DFT results

Calculations on tetragonal Ga₂Al₈As₅P₅ (P4̄m2, #115) with HSE06 yield a theoretical smallest direct band-gap energy E_g,dir of 1.84 eV, a theoretical density of 3.39 g/cm³ and an energy relative to competing phases of 8 meV per atom. With r2SCAN+U, we obtain for orthorhombic AgCrO₄ (silver chromium oxide) (Cmcm, #63) a theoretical smallest direct band-gap energy E_g,dir of 0.65 eV.